DFT results

Tm2CuB4O10 (P21/c) by DFT-r2SCAN → electron density of states mass 10 m_e, effective density of conduction states at 300 K 7.9e+20 per cm³, distance to the next conduction band of its spin 0.00 eV, distance to the conduction bottom of the other spin 3.65 eV, hole mass 38 m_e, hole density of states mass 14 m_e